Calculated properties

When Ni3AgIn4 [Im-3m] (+1.5% shear strain between [001] and [110]) is calculated with LDA, the calculated bandgap energy is 0.00 eV. We ran GGA-PBEsol on an ultrathin sheet of B2NSb (+1.5% biaxial strain in its plane) (remark: doubtful: the gap is so narrow that the bands may be crossed or inverted) and found that its calculated bandgap energy is 0.13 eV. We ran HISS on C10Br22 [No. 2] (remark: doubtful: the cells may differ in a second way, such as a distortion that only some of them made, so their differences needn't come from the stated change) and found that its calculated bandgap energy is 0.00 eV. When CsFeI3 [No. 194] (spins alternating (0001) planes) is calculated with HISS, the calculated bandgap energy is 4.04 eV. When ZnMn4Se2Te3 [No. 119] is calculated with GGA-PBEsol, the calculated bandgap energy is 0.00 eV. When MgB2O4 [No. 87] is calculated with r2SCAN+D3(BJ), the calculated bandgap energy is 5.77 eV. We ran PBE0 on MgZnGa2Al2O8 [Imm2] (-1.5% biaxial strain in the (001) plane, other dimensions held) and found that its calculated bandgap energy is 6.38 eV. When Sn3Sb2Se6 [P-31m] is calculated with sX-LDA, the calculated bandgap energy is 0.00 eV. We ran GW (G₀W₀@HSE06) on Cs2GeI4 [No. 139] and found that its calculated bandgap energy is 1.76 eV. We ran GW (G₀W₀@HSE06) on KAg3ZnC6N6 [No. 149] and found that its calculated bandgap energy is 5.16 eV. When W2VSe6 [No. 12] is calculated with rev-vdW-DF2, the calculated bandgap energy is 0.00 eV. When tetragonal WO3 [No. 130] (+3.6% uniaxial strain along [100], other dimensions held) is calculated with HSE, the calculated bandgap energy is 1.58 eV. In experiments on unstrained WO3 (phase not stated), the band gap is 2.8 eV (indirect, approximate). When PbZnTe2 [No. 160] (+2% biaxial strain in the (0001) plane, other dimensions held) is calculated with GW (G₀W₀@r2SCAN), the calculated bandgap energy is 1.24 eV. We ran GGA-PBEsol on YPd5Al2 [I4/mmm] and found that its calculated bandgap energy is 0.00 eV. When CoPd2PtS6 [No. 148] (on the lattice of CoPd2PtSe6) is calculated with MGGAC, the calculated bandgap energy is 0.00 eV. When alpha-cristobalite GeO2 [No. 92] (-2.4% uniaxial strain along [110]) is calculated with LDA, the calculated bandgap energy is 3.64 eV. In experiments on unstrained GeO2 (rutile, P42/mnm), the optical gap is 5.35 eV (direct-allowed transition). When C10H5Cl2NO2 [No. 2] is calculated with PBE0, the calculated bandgap energy is 4.61 eV. When MgHf3N [Pm-3m] is calculated with HSE, the calculated bandgap energy is 0.00 eV. We ran HSE on Ce2N2Cl5 [Cmmm] and found that its calculated bandgap energy is 0.00 eV. We ran HSE06+D3(BJ) on Cu2Te [No. 129] and found that its calculated bandgap energy is 0.00 eV. Measurements on Cu2Te (phase not stated) find an optical gap of 1.04 eV (optical). We ran CAM-B3LYP+SOC on C6H6In2Cl2Se4 [No. 2] (at 1 GPa) and found that its calculated bandgap energy is 6.80 eV. When Ni3PtAg5 [No. 44] (spins ferromagnetic) is calculated with HSE, the calculated bandgap energy is 0.00 eV. When In2Ge2S7 [No. 12] is calculated with HLE17 (remark: doubtful: the gap is so narrow that the bands may be crossed or inverted), the calculated bandgap energy is 0.13 eV. We ran B1WC on CaRhO6Br [No. 149] (-1.2% biaxial strain in the (0001) plane) and found that its calculated bandgap energy is 2.49 eV.